First-principles data

compound	symmetry	functional	crystallographic density D_x [g/cm3]	energy relative to competing phases [meV/atom]	atomization energy per atom [eV per atom]	DOS at the Fermi level [per eV per atom]
Ba3Au3Zn2	Cmcm	DFT (r2SCAN)	7.95	26	3.03	0.67